DFT results

HSE06 ΔSCF on r2SCAN+rVV10 geometries gives a Cl atom (bonded to Hf; one of 2 alike) of intact adsorbed HfCl4 on OH-terminated m-HfO2(001) (7.6 bridging OH nm⁻²) (coverage = 0.95/nm2) (remark: its lab check passed, but had no case like this; partly dissociated, with a bond stretched by over 18%) a core-level Cl 2p3/2 binding energy (from the vacuum level of the adsorbate-free surface, calibrated to one measured line) of 203.02 eV.